Computed values

the surface reaction WOCl4* + Al* ⟶ WOCl3* + AlCl* on the W(110) slab was studied in harmonic transition-state theory on optB88-vdW//rev-vdW-DF2 (remark: the same calculation in rev-vdW-DF2 missed its lab check on barriers; the barrier may be too low, as DFT didn't follow the whole path), where its base-10 logarithm of the per-site forward rate constant in s⁻¹ at 200 °C and unit coverages equals 12.1, its base-10 logarithm of the per-site forward rate constant in s⁻¹ at 300 °C and unit coverages equals 12.3, its base-10 logarithm of the per-site forward rate constant in s⁻¹ at 400 °C and unit coverages equals 12.4 and its log10 of the reverse rate constant in s⁻¹ at 300 °C, per site at unit coverages equals 1.5.
interstitial Cl in amorphous In-Ga-Zn-O with an In:Ga:Zn atomic ratio of 5:1:3 (at a site where it rests at charge -1 as a chloride ion, with Cl bonded to In at 2.38 Å, Zn at 2.50 Å, Ga at 2.67 Å, Fermi level at the conduction band minimum, against ½Cl2) was studied in DD-PBE0 (remark: a learned potential made the glass; not checked against measurements; one site in one model), where its defect formation energy, q = -1 equals -0.78 eV.
C solute atom at the Σ3 (111) symmetric tilt grain boundary about [1-10] in fcc Rh (solute coverage of one atom per 0.75 nm²) was studied in PBEsol (remark: only its sign in r2SCAN was checked against measurements), where its Rice-Wang change in work of separation per solute atom, solute left in its as-cleaved position (negative if embrittling) equals -0.35 eV.
A zinc-on-aluminum substitution in YAG (YAG) (24d site, 4 oxygen neighbours, average distance 1.77 Å, growth conditions that minimize the formation energy, with zinc at -2.19 eV and aluminum at -6.85 eV relative to the pure elements) was studied in r2SCAN with HSE06 band edges (remark: not checked against measurements), where its formation energy E_f of the defect with charge +2 for a Fermi level at the top of the valence band equals 0.89 eV, its formation energy E_f of the defect with charge -1 for a Fermi level at the top of the valence band equals 3.15 eV and its formation energy with the Fermi level at midgap equals 0.02 eV.
Within CCSD(T)//ωB97X-D3(BJ), the gas-phase dissociative ionization e⁻ + SiMe2(OSiMe3) → SiMe(OSiMe3) + CH3⁺ + 2 e⁻ (remark: not checked against measurements) is found to have a thermodynamic threshold (T = 0 K) of 12.08 eV.
CH4 adsorption on Si(100)-2×1 with a single Cl on each atom of every dimer (associative (non-dissociative) adsorption at 0.85 nm⁻²) was studied in r2SCAN+rVV10, where its net Bader charge of the adsorbate equals 0.00 e and its change in vacuum level on adsorption equals -0.01 eV.
Within HSE06 at r2SCAN's lattice, a defect pair of a tantalum-on-zirconium substitution and interstitial hydrogen in monoclinic zirconia (No. 14) (charge 0, C1 symmetry, local vibrational mode: the 3rd highest of 3) is found to have a harmonic wavenumber of 1013 cm-1.
the gas-phase dissociative ionization e⁻ + InMe2(CH2SiMe3) → InMe2 + CH2SiMe3⁺ (rearranged) + 2 e⁻ was studied in r2SCAN-D4//ωB97X-D3(BJ) (remark: not checked against measurements), where its thermodynamic threshold (T = 0 K) equals 9.06 eV.